DFT-PBEsol gives a 5-atom Mn cluster on θ-TaN(0001) with a full layer of NH in the sites of the next N (prior to any reaction with the substrate) (remark: the same calculation in r2SCAN+rVV10 missed its lab check; rests on an intact structure that is metastable against reacting with the surface; an idealized termination; the flat form isn't level) an energy of the heaped or upright form less the flat-lying form of -1.77 eV.
r2SCAN+rVV10 gives a Si atom (in C6H15O3Si; bonded to 3 O, and to F of the surface) of reacted Si(OEt)4 (split into C6H15FO3Si (with F from the slab, with no bond to the surface) and C2H5O (on Si)) on F/Si(100)-(2×1) (1 ML, one F per dimer atom) (θ = 0.85 nm⁻²) (remark: other products may be lower) a bond length Si-O of 1.61 Å, a bond length Si-F (to the surface) of 1.61 Å and a height above the adsorbate-free surface's top heavy atom of 1.8 Å.
RPBE on rescaled PBEsol geometries gives a (112)-oriented cubic Pt surface in Fm3̄m, No. 225 (unreconstructed (111) vicinal) (remark: not checked against measurements) a surface energy of 1.44 J/m2. Measurements on Pt (Fm-3m) find a mean surface energy of 2.28 J/m² (polycrystal).
optB86b-vdW on r2SCAN geometries predicts that Ag dissolved in tetragonal Ta in P4₂/mnm, No. 136 (remark: the same calculation in r2SCAN missed its lab check; this route is in doubt) has an equilibrium activation energy of diffusion as an interstitial, from its most stable site of 4.52 eV.